First-principles data

When AgCl6Cs2Sc [P4/mmm] is calculated with PET-OMat-S (machine-learned potential), the volume per atom is 30.7 A^3/atom. We ran PET-MAD-S 1.6+D3(BJ) (machine-learned potential) on MgO2Sn [P4mm] (P = 6 GPa) and found that its volume per atom is 14.4 A^3/atom.